When Ag substituting for Ti (6-fold site) in ZrTiCu2 [Cm] (16.7% Ag) is calculated with DFT-PBEsol, the density of states within about 0.4 eV of the Fermi level is 0.992 states/eV per atom.
When a neutral Ge vacancy defect (VGe) (site 4 of 5) in monoclinic Ge₅Si₃Sn₂ [Cm, no. 8] (30-site supercell) is calculated with hybrid DFT (HSE06) (remark: doubtful: the step to a band edge, which was taken from another method's bands, may not hold here), the calculated gap between filled and empty levels is 0.000 eV.
When cubic C₄Ta₃Zr [Pm3̄m, no. 221] is calculated with PET-OMAD-S (machine-learned potential), the formation energy is -0.77 eV per atom.
When cubic S₃SeSn₄ [Pm3̄m, no. 221] is calculated with PET-OMat-S (machine-learned potential), the highest zone-centre vibration of the computed cell is 104.5 cm⁻¹.
We ran DFT-PBEsol on Mn2IrAu [P4/mmm] (remark: not the ground state) and found that its lowest optical phonon at the zone centre (negative if imaginary) is 74.91 cm⁻¹.
We ran DFT-PBEsol on orthorhombic Al₅CoNi₄ [Cmmm, no. 65] and found that its density of states within about 0.4 eV of the Fermi level is 0.494 states/eV per atom, its spin polarisation near the Fermi level is 0.32 % and its largest spin moment on one atom is 0.236 μB.
When a two-dimensional crystal of monoclinic H₂LiO₂P [C2/m, no. 12] (2-layer stack) is calculated with HSE06@PBE, the calculated smallest direct gap is 6.794 eV.
We ran DFT (r2SCAN) on tetragonal HgNa₂O₂ [I4/mmm, no. 139] (remark: doubtful: it includes the strain energy of another functional's geometry) and found that its formation energy is -1.22 eV per atom.
We ran DFT-PBEsol on tetragonal AsIn₂N [P4̄m2, no. 115] (remark: doubtful) and found that its density of states within about 0.4 eV of the Fermi level is 0.160 states/eV per atom.
When rhombohedral N₂RuZr(112̄0) [R3̄m, no. 166] (10.0 Å thick) is calculated with PBE+rVV10L (remark: doubtful: it includes the strain energy of another functional's geometry), the surface energy is 3.08 J/m².
We ran SCAN on CdSn2Te3 [P-3m1] (remark: doubtful) and found that its density of states within about 0.4 eV of the Fermi level is 0.206 states/eV per atom.
When a (101̄0) slab of breithauptite (nickel antimonide) (10.3 Å thick) is calculated with DFT (r2SCAN), the work function is 4.61 eV.